| compound | symmetry | functional | remark | formation energy referenced to the R-3m phases of Ba3Mn2O8 and Sr3Mn2O8 [meV per atom] |
|---|---|---|---|---|
| BaSr2Mn2O8 | No. 160 | PET-OMat-S (machine-learned potential) | doubtful: the cell and its end members may not have kept one structure | 14.93 |